Computed values

Within r²SCAN, amorphous (ZnO)0.788(In2O3)0.212 (remark: a learned potential made the glass) is found to have a total dielectric constant (electronic + ionic) of 13.991. Within r²SCAN, amorphous 67SiO2·26.6TiO2·6.4B2O3 (remark: a learned potential made the glass) is found to have a total dielectric constant (electronic + ionic) of 4.995. Within r²SCAN, amorphous 33.8Al2O3·27.9HfO2·13.2La2O3·25ZrO2 (remark: a learned potential made the glass) is found to have a total dielectric constant (electronic + ionic) of 17.211. Within r²SCAN, amorphous (ZnO)0.54(SnO2)0.46 (remark: a learned potential made the glass) is found to have a total dielectric constant (electronic + ionic) of 14.277. Within r²SCAN, amorphous Zr0.53Ba0.47O0.931N0.399 (remark: a learned potential made the glass) is found to have a total dielectric constant (electronic + ionic) of 19.095. Within r²SCAN, amorphous La0.59Hf0.41O1.077N0.419 (remark: a learned potential made the glass) is found to have a total dielectric constant (electronic + ionic) of 24.900. Within r²SCAN, amorphous Si0.69Al0.13Mg0.1B0.08O1.613N0.121 (remark: a learned potential made the glass) is found to have a total dielectric constant (electronic + ionic) of 5.006. Within r²SCAN, amorphous 57.1TiO2·25Ta2O5·17.9Y2O3 (remark: a learned potential made the glass) is found to have a total dielectric constant (electronic + ionic) of 21.779.